First-principles data

ωB97M-V//ωB97X-D3(BJ) predicts that the gas-phase dissociation GaF3(py)⁻ → GaF3⁻ + pyridine (py: pyridine) (remark: not checked against measurements) has a reaction energy for dissociation at 0 K of 1.13 eV.

r2SCAN predicts that the C-P pair (interstitial C and P on Cu's site) in Cu in No. 225 (108-site supercell, pair separation 3.37 Å, 3 common host neighbors, C coordinated by 6 Cu) (remark: not checked against measurements) has a binding energy (positive for attraction) of -0.092 eV.

r2SCAN predicts that a pair made of a substitutional aluminum atom and interstitial hydrogen in c-Si (charge 0, Cs symmetry, atom: the defect's H, with 1 Si and 1 Al as neighbours) has a Si–H–Al bond angle of 146 °.

RPBE//rev-vdW-DF2 gives the CH₃C_ad → CH₃_ad + Cad step on the Ru/Si-terminated RuSi(110) slab (CsCl-type lattice) (remark: not checked against measurements) a ΔEr (each adsorbed species calculated separately) of 1.08 eV.